Formula	Space group	Case	Method	Result
trigonal Hf2S2Se4Ti	P3m1	biaxial ε∥ = -3%, (0001) plane	PBEsol	density of states within about 0.2 eV of the Fermi level 0.183 states/eV per atom
tetragonal Al2Pd3	I4/mmm	-	vdW-DF-C09	density of states within about 0.2 eV of the Fermi level 0.315 states/eV per atom
MnCo3Ga4	P4/mmm	+1% uniaxial strain along [001]	HISS	density of states within about 0.2 eV of the Fermi level 0.199 states/eV per atom; spin polarisation near the Fermi level -12.46 %; largest spin moment on one atom 4.381 μB; energy relative to the unstrained cell 5.948 meV/atom; uniaxial stress, positive in tension 0.738 GPa
La4BiAsSb2	P2/m	-	N12	density of states within about 0.2 eV of the Fermi level 0.161 states/eV per atom
Y3AsTe2	P-3m1	-	LDA	density of states within about 0.2 eV of the Fermi level 0.447 states/eV per atom
hexagonal Cu3Sn	P6_3/mmc	biaxial ε∥ = +3%, (11-20) plane	HSE06	density of states within about 0.2 eV of the Fermi level 0.193 states/eV per atom; energy relative to the unstrained cell 12.40 meV/atom; mean in-plane stress, positive in tension 4.940 GPa
monoclinic Al2Cu	C2/m	-	AM05	density of states within about 0.2 eV of the Fermi level 0.305 states/eV per atom
cubic perovskite BaMoO3	Pm-3m	-	HSEsol	density of states within about 0.2 eV of the Fermi level 0.304 states/eV per atom